Simulation summary

Titanium substituting for silicon paired with beryllium substituting for silicon (Ti_Si–Be_Si) in 4H-silicon carbide (space group P6₃mc, hexagonal) (S = 1 defect in 4H, Q = 0, occupying Si_h and Si_k, ~Cs symmetry) was studied in r2SCAN on HSE06 geometries (remark: such values missed their lab check; not corrected for spin contamination), where its DSS equals 1978 MHz and its absolute value of the rhombic ZFS parameter E (spin-spin part) equals 351 MHz. Within r2SCAN on HSE06 geometries, nitrogen substituting for oxygen paired with magnesium substituting for indium (N_O–Mg_In) in bixbyite indium(III) oxide (space group Ia3̄, cubic) (charge state +2, S = 1, In site with 6 O neighbors at 2.19 Å on average, approximate C1 symmetry) (remark: such values missed their lab check; not corrected for spin contamination) is found to have a DSS of 35687 MHz and an absolute value of the rhombic ZFS parameter E (spin-spin part) of 246 MHz. Within DD-PBE0 on HSE06 geometries, In on C's site in C (space group Fd-3m) (charge +1, spin 1, about C3v symmetry) (remark: such values missed their lab check; not corrected for spin contamination) is found to have a DSS of 1658 MHz and an absolute value of the rhombic ZFS parameter E (spin-spin part) of 0.00 MHz. Hf on Si's site next to interstitial O in alpha-quartz SiO2 (space group P3221) (charge +2, spin 1, about C1 symmetry) was studied in r2SCAN on HSE06 geometries (remark: such values missed their lab check; not corrected for spin contamination), where its DSS equals 56935 MHz and its absolute value of the rhombic ZFS parameter E (spin-spin part) equals 232 MHz.